Computed values

At the transition-state theory on r2SCAN+rVV10 level, tris(acetylacetonato)ruthenium adsorbed on a full inhibitor layer of aniline (bound by aniline → C6H6N* + ½ H2; 1.9 per nm²) on bare Ru(0001) slab (1.57 nm² surface unit cell) (remark: not checked against measurements; it binds more strongly between the inhibitors; rates may be too high at low temperature; with estimated vibrations) shows an Arrhenius activation energy of molecular desorption at 250 °C of 0.95 eV, a lg(A/s⁻¹) for desorption of the undissociated molecule, T = 250 °C of 19.6, a common logarithm of k_des in s⁻¹ for the molecularly adsorbed species leaving intact at 150 °C of 8.3, a common logarithm of k_des in s⁻¹ for the molecularly adsorbed species leaving intact at 250 °C of 10.5 and a common logarithm of k_des in s⁻¹ for the molecularly adsorbed species leaving intact at 350 °C of 11.9.
According to transition-state theory on rev-vdW-DF2//r2SCAN+rVV10, MoCl5 adsorbed on a full inhibitor layer of (dimethylamino)trimethylsilane (bound by SiMe3(NMe2) + H* → SiC3H9* + C2H7N; 3.1 per nm²), less one molecule per cell, on (-111) facet of monoclinic HfO2 bearing 2.3 terminal and 2.3 bridging hydroxyl (OH) groups per square nanometer (1.31 nm² surface unit cell) (remark: not checked against measurements; the reference layer relaxed to a lower form; with estimated vibrations) has an Arrhenius activation energy of molecular desorption at 400 °C of 0.88 eV, a common logarithm of k_des in s⁻¹ for the molecularly adsorbed species leaving intact at 250 °C of 10.7 and a common logarithm of k_des in s⁻¹ for the molecularly adsorbed species leaving intact at 400 °C of 12.6.
At the transition-state theory on r2SCAN+rVV10 level, RuO4 adsorbed on a full inhibitor layer of 1-hexyne (bound by BuCCH → C6H9* + ½ H2; 5.6 per nm²), less one molecule per cell, on bare TiN(100) (1.78 nm² cell) (remark: not checked against measurements; its electronic state is in doubt; the adsorbed precursor is ionized, so this holds only at about one per cell; with estimated vibrations) shows an Arrhenius activation energy of molecular desorption at 250 °C of 0.91 eV, a lg(A/s⁻¹) for desorption of the undissociated molecule, T = 250 °C of 15.4, a common logarithm of k_des in s⁻¹ for the molecularly adsorbed species leaving intact at 150 °C of 4.5, a common logarithm of k_des in s⁻¹ for the molecularly adsorbed species leaving intact at 250 °C of 6.6 and a common logarithm of k_des in s⁻¹ for the molecularly adsorbed species leaving intact at 350 °C of 8.0.
According to transition-state theory on optB88-vdW//r2SCAN+rVV10, MoO2Cl2 adsorbed on a full inhibitor layer of acetic acid (bound by AcOH → C2H3O2* + ½ H2; 5.2 per nm²), less one molecule per cell, on bare cubic TaN(100), distorted (1.54 nm² surface unit cell) (remark: not checked against measurements; its electronic state is in doubt; the ideal slab's distortion is peculiar to this cell; with estimated vibrations) has an Arrhenius activation energy of molecular desorption at 400 °C of 3.84 eV, a common logarithm of k_des in s⁻¹ for the molecularly adsorbed species leaving intact at 250 °C of -17.2, a common logarithm of k_des in s⁻¹ for the molecularly adsorbed species leaving intact at 400 °C of -9.0 and a common logarithm of k_des in s⁻¹ for the molecularly adsorbed species leaving intact at 550 °C of -3.7.
According to transition-state theory on rev-vdW-DF2//r2SCAN+rVV10, (tert-butylimido)tris(dimethylamido)tantalum adsorbed on a full inhibitor layer of (dimethylamino)trimethylsilane (bound by SiMe3(NMe2) → SiC5H14N* + ½ H2; 2.0 per nm²), less one molecule per cell, on bare Mo(110) (1.54 nm² cell) (remark: not checked against measurements; with estimated vibrations) has an Arrhenius activation energy of molecular desorption at 250 °C of 2.32 eV, a common logarithm of k_des in s⁻¹ for the molecularly adsorbed species leaving intact at 150 °C of -4.5, a common logarithm of k_des in s⁻¹ for the molecularly adsorbed species leaving intact at 250 °C of 0.8 and a common logarithm of k_des in s⁻¹ for the molecularly adsorbed species leaving intact at 350 °C of 4.4.
According to transition-state theory on optB88-vdW//r2SCAN+rVV10, RuO4 adsorbed on α-cristobalite SiO2(101) slab terminated with chlorine at 4.9 atoms/nm² (1.63 nm² surface unit cell) (remark: not checked against measurements) has an Arrhenius activation energy of molecular desorption at 250 °C of 0.32 eV, a common logarithm of k_des in s⁻¹ for the molecularly adsorbed species leaving intact at 150 °C of 11.3, a common logarithm of k_des in s⁻¹ for the molecularly adsorbed species leaving intact at 250 °C of 12.1, a common logarithm of k_des in s⁻¹ for the molecularly adsorbed species leaving intact at 350 °C of 12.6 and a common logarithm of k_des in s⁻¹ for the molecularly adsorbed species leaving intact at 450 °C of 12.9.
At the transition-state theory on rev-vdW-DF2//r2SCAN+rVV10 level, trichloro(cyclopentadienyl)hafnium adsorbed on a full inhibitor layer of aniline (bound by aniline → C6H6N* + ½ H2; 2.7 per nm²) on bare W(110) slab (1.48 nm² surface unit cell) (remark: not checked against measurements; with estimated vibrations) shows an Arrhenius activation energy of molecular desorption at 250 °C of 0.55 eV, a common logarithm of k_des in s⁻¹ for the molecularly adsorbed species leaving intact at 150 °C of 11.2 and a common logarithm of k_des in s⁻¹ for the molecularly adsorbed species leaving intact at 250 °C of 12.5.
At the transition-state theory on optB88-vdW//r2SCAN+rVV10 level, bis(N,N'-diisopropylacetamidinato)cobalt adsorbed on bare Cu(111) slab (1.48 nm² surface unit cell) (remark: not checked against measurements; a lower, reacted state exists; the adsorbed molecule has a nearly broken bond) shows an Arrhenius activation energy of molecular desorption at 250 °C of 1.88 eV, a common logarithm of k_des in s⁻¹ for the molecularly adsorbed species leaving intact at 150 °C of 0.7, a common logarithm of k_des in s⁻¹ for the molecularly adsorbed species leaving intact at 250 °C of 5.0, a common logarithm of k_des in s⁻¹ for the molecularly adsorbed species leaving intact at 350 °C of 7.9 and a common logarithm of k_des in s⁻¹ for the molecularly adsorbed species leaving intact at 450 °C of 10.0.
At the transition-state theory on r2SCAN+rVV10 level, methoxo(methyl)bis(methylcyclopentadienyl)hafnium adsorbed on amorphous Si2N2O surface terminated with 1.7 NH2, 3.4 OH and 3.4 NH groups per nm² (1.18 nm² surface unit cell) (remark: not checked against measurements; one patch of a glass that a learned potential made; the slab has a lower form) shows an Arrhenius activation energy of molecular desorption at 250 °C of 1.02 eV, a lg(A/s⁻¹) for desorption of the undissociated molecule, T = 250 °C of 18.8, a common logarithm of k_des in s⁻¹ for the molecularly adsorbed species leaving intact at 150 °C of 6.6, a common logarithm of k_des in s⁻¹ for the molecularly adsorbed species leaving intact at 250 °C of 9.0, a common logarithm of k_des in s⁻¹ for the molecularly adsorbed species leaving intact at 350 °C of 10.6 and a common logarithm of k_des in s⁻¹ for the molecularly adsorbed species leaving intact at 450 °C of 11.7.
At the transition-state theory on HSE06-D3(BJ)//r2SCAN+rVV10 level, tetrakis(ethylmethylamido)hafnium adsorbed on (2×1)-reconstructed Si(100) with each dimer capped by one OH and one H (OH groups all on the same side of the row) (1.18 nm² surface unit cell) (remark: not checked against measurements; crowded by its periodic images) shows an Arrhenius activation energy of molecular desorption at 250 °C of 1.21 eV, a common logarithm of k_des in s⁻¹ for the molecularly adsorbed species leaving intact at 150 °C of 7.7, a common logarithm of k_des in s⁻¹ for the molecularly adsorbed species leaving intact at 250 °C of 10.5 and a common logarithm of k_des in s⁻¹ for the molecularly adsorbed species leaving intact at 350 °C of 12.3.
At the transition-state theory on rev-vdW-DF2//r2SCAN+rVV10 level, tricarbonyl(trimethylenemethane)ruthenium adsorbed on a full inhibitor layer of pinacolborane (bound by HBpin + H* → BC6H12O2* + H2; 1.7 per nm²), less one molecule per cell, on a-Si3N4 with 4.3 NH2/nm² and 4.3 NH/nm² (1.16 nm² surface unit cell) (remark: not checked against measurements; one patch of a glass that a learned potential made; the slab has a lower form; with estimated vibrations) shows an Arrhenius activation energy of molecular desorption at 250 °C of 0.55 eV, a common logarithm of k_des in s⁻¹ for the molecularly adsorbed species leaving intact at 150 °C of 11.0, a common logarithm of k_des in s⁻¹ for the molecularly adsorbed species leaving intact at 250 °C of 12.2 and a common logarithm of k_des in s⁻¹ for the molecularly adsorbed species leaving intact at 350 °C of 13.1.
According to transition-state theory on HSE06-D3(BJ)//r2SCAN+rVV10, tetrakis(tert-butoxo)hafnium adsorbed on bare amorphous Al2O3 surface (1.11 nm² surface unit cell) (remark: not checked against measurements; crowded by its periodic images; one patch of a glass that a learned potential made) has an Arrhenius activation energy of molecular desorption at 250 °C of 3.87 eV, a common logarithm of k_des in s⁻¹ for the molecularly adsorbed species leaving intact at 150 °C of -22.9, a common logarithm of k_des in s⁻¹ for the molecularly adsorbed species leaving intact at 250 °C of -14.0, a common logarithm of k_des in s⁻¹ for the molecularly adsorbed species leaving intact at 350 °C of -8.0 and a common logarithm of k_des in s⁻¹ for the molecularly adsorbed species leaving intact at 450 °C of -3.7.